Computed values

crystal, system, theory, remark, result
H-passivated Si(100)-2×1 with each dimer atom bonded to one H, "reaction Si-H* + HfCp2Cl2 → Si-Cl* + HfH(C5H5)2Cl (HfCp2Cl2 = dichlorobis(cyclopentadienyl)hafnium), in-plane cell area 1.18 nm²", rev-vdW-DF2//r²SCAN+rVV10, not checked against measurements, energy of the adsorbed products relative to the separated reactants 0.28 eV; reaction energy between isolated reactants and isolated products 0.73 eV; E_des of the gaseous product 0.45 eV
clean molybdenum (110) surface, "reaction MoCl5 → MoCl4* + Cl* at a full inhibitor layer of acetylacetone (enol) (bound by Hacac → C5H7O2* + ½ H2; 3.3 per nm²), less one molecule per cell,, in-plane cell area 1.54 nm²", optB88-vdW//r²SCAN+rVV10, not checked against measurements, energy of the adsorbed products relative to the separated reactants -2.67 eV
bare W(110), "reaction Ru(tmm)(CO)3 → C7H5O3Ru* + H* (by C-H scission; Ru(tmm)(CO)3 = tricarbonyl(trimethylenemethane)ruthenium) at a full inhibitor layer of butanal (bound by butanal → C4H7O* + ½ H2; 4.0 per nm²), 1.48 nm² cell", rev-vdW-DF2//r²SCAN+rVV10, "not checked against measurements; the inhibitors move aside, over an unknown barrier", energy of the adsorbed products relative to the separated reactants 1.37 eV
elementary step CH3C(C)C(C)CH2* + O* → CH3C(C)C(C)CH* + OH* on Ru(10-11), -, rev-vdW-DF2, not checked against measurements, reaction energy at infinite separation of the adsorbed species 0.60 eV
"a-Si3N4 (NH2 areal density = 4.3 nm⁻², NH areal density = 4.3 nm⁻²)", "etch step (*N)Si(OH)3 + H2O(g) → *NH + Si(OH)4(g) (H2O breaking the last Si-N back bond; once the site has reacted with 2 H2O), surface Si with pre-reaction bonds to O of 1.62, 1.64 and 1.64 Å and to N of 1.75 Å, of which the 1.75 Å one breaks, lateral cell area 1.16 nm²", HSE06-D3(BJ)//r²SCAN+rVV10 with a CCSD(T) cluster correction, "not checked against measurements; its edge-sharing tetrahedra may be unusually reactive; one patch of a glass that a learned potential made; one site of one small amorphous model; the surface is metastable, as it has a lower form", ΔE_rxn with reactants and products at infinite separation 0.11 eV; reaction energy before product desorption (relative to isolated reactants) -1.05 eV; desorption energy E_des of the volatile product 1.16 eV
clean Si(001)-(2×1) with a top layer of Ge, "reaction Pb (adatom) + Ge (top layer) → Pb (top layer) + Ge (adatom) (an adatom's exchange into the top layer), in-plane supercell area 2.36 nm²", rev-vdW-DF2//r²SCAN+rVV10, not checked against measurements, Δ_rE 0.68 eV; reaction energy into the product at the optimal site identified 0.33 eV
AlH2Cl* dissociation to AlHCl* + H* on the RhAl(110) surface exposing both Al and Rh, -, RPBE//rev-vdW-DF2, this method puts whole depositions too far uphill; a bond is so stretched that an adsorbate may be little more than its pieces, reaction energy at infinite separation of the adsorbed species -0.15 eV
reaction HMe-amd* → Me-amd* + H* on Al/Ir-terminated IrAl(110), "HMe-amd: N,N'-dimethylacetamidine, Me-amd: N,N'-dimethylacetamidinate", r²SCAN+rVV10//rev-vdW-DF2, not checked against measurements, reaction energy at infinite separation of the adsorbed species -0.62 eV